We ran ωB97M-V/SMD//B3LYP-D4 with no outer waters on [Ru(C2H8N2)3]3+ in water (octahedral, doublet, ligand bound by 6 amine N; ligand, in any protonation state: ethylenediamine) and found that its highest occupied molecular orbital (HOMO) energy is -9.975 eV, its E(LUMO) (may correspond to a diffuse state) is -1.353 eV, its gas-to-solution transfer energy (continuum solvent model) is -1655.4 kJ mol⁻¹ and its dipole moment (origin at the center of mass) is 0.05 D.
When [Mo(SO4)(H2O)5]⁺(aq) (octahedral, quartet, ligand bound by 1 sulfuryl O; ligand, in any protonation state: sulfate) is calculated with ωB97M-V/SMD//B3LYP-D4 with no outer waters, the highest occupied molecular orbital (HOMO) energy is -9.009 eV, the E(LUMO) (may correspond to a diffuse state) is 0.376 eV, the gas-to-solution transfer energy (continuum solvent model) is -612.5 kJ mol⁻¹ and the dipole moment (origin at the center of mass) is 32.21 D.
When the aqueous [Cr(C2HO4)(H2O)4]²⁺ ion (octahedral, quartet, ligand bound by 2 carboxyl O, protonated at carboxyl O; ligand, in any protonation state: oxalate) is calculated with ωB97M-V/SMD//B3LYP-D4 with no outer waters, the highest occupied molecular orbital (HOMO) energy is -11.189 eV, the E(LUMO) (may correspond to a diffuse state) is -0.444 eV, the gas-to-solution transfer energy (continuum solvent model) is -1002.6 kJ mol⁻¹ and the dipole moment (origin at the center of mass) is 18.42 D.
When aqueous [TiO(C4H6O5)(H2O)4]²⁺ (distorted octahedral, singlet, ligand bound by 1 carboxyl O, protonated at alcohol O and carboxyl O ×2; ligand, in any protonation state: L-malate) is calculated with ωB97M-V/SMD//B3LYP-D4 with no outer waters, the highest occupied molecular orbital (HOMO) energy is -11.226 eV, the E(LUMO) (may correspond to a diffuse state) is -0.057 eV, the gas-to-solution transfer energy (continuum solvent model) is -866.7 kJ mol⁻¹ and the dipole moment (origin at the center of mass) is 9.61 D.
When aqueous [GeF2(OH)]⁻ (trigonal pyramidal, singlet) is calculated with ωB97M-V/SMD//B3LYP-D4 with no outer waters, the highest occupied molecular orbital (HOMO) energy is -8.677 eV, the E(LUMO) (may correspond to a diffuse state) is 1.378 eV, the gas-to-solution transfer energy (continuum solvent model) is -266.2 kJ mol⁻¹ and the dipole moment (origin at the center of mass) is 5.32 D.